Simulation summary

Compound; Symmetry; Theory; Remark; Magnetic moment [Bohr magnetons per atom]; measured
LiMnAs; F-43m; r²SCAN+rVV10; -; 0.00; -
MnPdTeO6; P312; r²SCAN+U; -; 0.00; -
TaInO2; P-1; DFT-r2SCAN; -; 0.00; -
CuAsS; Imm2; DFT-r2SCAN; -; 0.00; -
Zn2O; I-4m2; DFT-r2SCAN; -; 0.00; -
LuFe3CoB; P6/mmm; DFT-r2SCAN; -; 0.00; -
InFeNiO4; P21/m; r²SCAN+U; -; 0.00; InFeNiO4 (Fd-3m): saturation moment per atom 0.357 μB (slowly cooled from 1400 C)
Mo3Fe10Al20Si6; I4/mmm; DFT-r2SCAN; -; 0.00; -
PdTe15O31; P1; HSE06+D3; -; 0.00; -
Cu3H2Si4CO14; P-1; r²SCAN+U+rVV10; the magnetic order is undecided; 0.04; -
VLaAs2; P4/nmm; DFT-r2SCAN; -; 0.00; -
TiCrPt2O6; P31m; r²SCAN+U; the magnetic order is undecided; 0.00; -
Cu3O4; P21/c; DFT-r2SCAN; the magnetic order is undecided; 0.11; -
tetragonal lithium metaborate; -; DFT-r2SCAN; -; 0.00; -
Pt3P4; Pca21; r²SCAN+rVV10; -; 0.00; -
Zn2N; P-6m2; DFT-r2SCAN; -; 0.00; -
Mo2ThInN5; P-1; DFT-r2SCAN; -; 0.00; -
Y5C3P; Cmcm; DFT-r2SCAN; the magnetic order is undecided; 0.05; -
Al4Co8Fe3Zr; Pm-3m; DFT-r2SCAN; -; 1.00; -
As2Te3; I213; DFT-r2SCAN; -; 0.00; -
SrGa2BiAs; C2/m; r²SCAN+rVV10; -; 0.00; -
Mg3W5Ag2; P4/nmm; DFT-r2SCAN; -; 0.00; -
TaGaCo2S6; I41/amd; r²SCAN+rVV10; -; 0.14; -
PdMn2Cr; P4/mmm; DFT-r2SCAN; -; 0.00; -